Computed values

At the GGA-PBE level, Ti3W2B10 (space group R-3m) shows an energy of formation of -0.78 eV per atom.
According to HSE06 with 18% exact exchange, KCrS2 (space group R-3m) (share: 18) has a band gap by HSE06 with 18% exact exchange of 2.21 eV.
At the r²SCAN level, Cs2HgSnTe4 (space group I-42m) shows a density of 5.60 g/cm³ and an energy above competing phases of -10 meV/atom.
According to r²SCAN, BaCuTe2 (space group P2_1/c) has a net moment of 0.00 μB per atom.
At the r²SCAN level, mercuric sulfate (HgSO4) (space group Pmn2_1) shows an energy of formation of -1.14 eV per atom. Measurements on it find a formation enthalpy of -1.22 eV/atom (orthorhombic).
According to r²SCAN, MnBeSi (space group Imm2) has a net moment of 0.00 μB per atom.
According to GGA-PBE, Ta2Ni2SiP (space group Pmc2_1) has a volume of 13.3 Å³ per atom.
At the GGA-PBE level, Li8CuO4(O2)3 (space group P4/mmm) shows a largest atomic moment of 0.34 μB, a magnetisation of 0.17 T, a size of the spin polarisation at Fermi level of 82 % and a lead of parallel spins over the best other order of 0.0 meV per magnetic atom.
At the r²SCAN level, Cu2ZrCl6 (space group R-3) shows a density of 3.36 g/cm³, an energy above competing phases of 14 meV/atom and a cohesive energy of 3.78 eV/atom.
According to r2SCAN+rVV10, VMnFe2Sb2 (space group P-4m2) has a density of 7.45 g/cm³, an energy above competing phases of 142 meV/atom, a cohesive energy of 4.01 eV/atom and a states at Fermi level of 0.61 per eV per atom.
At the r²SCAN level, V2MoFe2Be18 (space group Fd-3m) (remark: the magnetic order is undecided) shows a net moment of 0.32 μB per atom.
At the GGA-PBE level, SrMgPd (space group Pnma) shows a bulk modulus of 42 GPa.